Simulation summary

1. wurtzite AlN [P6_3mc], substitutional Ga on the Al site paired with substitutional Si on the Al site, charge -1, atom: N with 1 Si at 1.68 Å, 2 Al at 1.88 Å and 1 Ga at 2.18 Å, 1.7 Å from the defect: r²SCAN net Bader charge on N in the ground state -2.31 e, shift in the QTAIM atomic charge of N from its value in the defect-free crystal 0.10 e
2. Si(100)(2×1)-H, one H atop each dimer atom, etch step (*Si)Si(OH)3 + H2O(g) + H2O(g) → *SiH + H2O(g) + Si(OH)4(g) (H2O breaking the last Si-Si back bond, with a second H2O as the proton's relay; once the site has reacted with 2 H2O), A = 1.18 nm² per surface cell: transition-state theory on r2SCAN+rVV10 (remark: this method missed its lab check on barriers; a higher saddle may lie on the way; the saddle may be that of another motion) log10 k (k in s⁻¹) at 25 °C, starting from the adsorbed state -5.8, log10 k (k in s⁻¹) at 250 °C, starting from the adsorbed state 2.0, log10 k (k in s⁻¹) at 600 °C, starting from the adsorbed state 6.1